Y3Si2As (space group Pmmn, no. 59) / r2SCAN meta-GGA / calculated density: 4.82 g/cm3 / signed distance to the hull of all other phases (positive above): 26 meV per atom / energy of cohesion: 5.27 eV/atom / electronic DOS g(E_F): 0.34 per eV per atom
Mo4Cu2O13 (space group P2/c, no. 13) / HSE06 hybrid DFT / calculated bandgap energy: 2.1 eV
TaCu2RbSe4 (space group Ama2, no. 40) / HSE06 hybrid DFT / calculated bandgap energy: 2.6 eV
Ga2Ca3Te2O12(110) (space group I41/acd, no. 142) / r2SCAN meta-GGA (remark: perhaps lowered by a distortion) / specific surface energy: 1.0 J/m2
Ge5SeS4 (space group C2/m, no. 12) / r2SCAN meta-GGA / net magnetization: 0.0 μB per atom
VBi25O40 (space group C2, no. 5) / HSE06 hybrid DFT / calculated electronic band gap E_g with SOC included: 2.67 eV
ZnCsPH4Br4 (space group P21/c, no. 14) / r2SCAN meta-GGA / formation energy per atom: -0.8 eV/atom
SrLi2O2 (space group P-3m1, no. 164) / HSE06 hybrid DFT / net magnetization: 0.0 μB per atom